Simulation summary

Q: What does HSE06 hybrid DFT give for ordered CuZn0.5Cd0.5VO4 (C2/m)?
A: The calculated smallest direct gap is 2.450 eV.

Q: What does DFT-LDA give for Ba2Sr2Pd (P4/mmm) (remark: doubtful: the cell isn't fully relaxed)?
A: The volume is 38.6 Å³/atom.

Q: What does optB88-vdW give for RuAgZnSn (F-43m)?
A: The formation energy is 0.14 eV/atom.

Q: What does SCAN give for YAlSn (P-6m2)?
A: The volume is 23.6 Å³/atom.

Q: What does rVV10 give for CuC2N3 (Cmcm)?
A: The volume is 13.4 Å³/atom.

Task: estimate the SevenNet-l3i5 (machine-learned potential) result for ordered K0.5Na0.5LiSe (P4mm).
Answer: formation energy -1.19 eV/atom

Task: estimate the HSE06 hybrid DFT result for KInH2 (Cmcm) (remark: doubtful: two programs disagree under PBEsol).
Answer: density 2.923 g/cm³, mean distance to the nearest neighbour 2.081 Å and lattice constant a 5.592 Å

Task: estimate the HSE06 hybrid DFT result for InGa2NAs2 (Cm).
Answer: calculated band gap 0.00 eV